Calculated properties

HSE06 at r2SCAN's lattice gives the Si-H pair (Si_Zr–H_i) in monoclinic zirconia in P2_1/c, No. 14 (q = +1, point group C1) a bond length H-O (at the defect) of 0.982 Å, a distance H···O (to the nearest acceptor that the defect's H faces) of 1.732 Å and a mean distance from Si to 4 O neighbours (for the defect's Si) of 1.646 Å.